DFT results

Ta3Au2 (I4/mmm, No. 139)
functional: vdW-DF3-opt1
DOS near E_F (about ±0.4 eV): 0.598 states/eV per atom

Sr3NbTi2O9 (P-3m1, No. 164), N-on-O substitution (next to 2 Ti), 1 in 27
functional: HISS
DOS near E_F (about ±0.4 eV): 0.150 states/eV per atom

Ta2Co (I4/mcm, No. 140), Sb-on-Ta substitution, 1 in 16
functional: HSE06
DOS near E_F (about ±0.4 eV): 0.635 states/eV per atom

SrPdSb (P6_3/mmc, No. 194), neutral B at an interstitial site, 24-atom cell
functional: r2SCAN
remark: doubtful
DOS near E_F (about ±0.4 eV): 0.304 states/eV per atom

Y2Cu3GaGe4 (P-4m2, No. 115), neutral antisite Y on the Ge sublattice (site 2 of 3), 30-atom cell
functional: rev-vdW-DF2
DOS near E_F (about ±0.4 eV): 0.363 states/eV per atom

Ta2NbIn2S6 (C2, No. 5), Te-on-S substitution, 1 in 18
functional: PBEsol
DOS near E_F (about ±0.4 eV): 0.277 states/eV per atom

PtTe (R-3m, No. 166), Se-on-Te substitution, 1 in 26
functional: rVV10
DOS near E_F (about ±0.4 eV): 0.488 states/eV per atom

MgIrNiGa (F-43m, No. 216), Pd-on-Ni substitution, 1 in 8
functional: OFR2
DOS near E_F (about ±0.4 eV): 0.398 states/eV per atom